{"compound": "C14 TaCo2", "method": "PBEsol+DMFT", "max. long-lived d moment (PM state) [Bohr magnetons]": 0.359, "largest equal-time local magnetic moment of any d shell [Bohr magnetons]": 1.513}
{"compound": "Pt5S3Se6Te", "space_group": "P3m1", "system": "neutral Li(i), 45-atom cell, from the pure elements", "method": "r2SCAN meta-GGA", "remark": "doubtful: it includes the strain energy of another functional's geometry", "E_f [eV]": -1.26}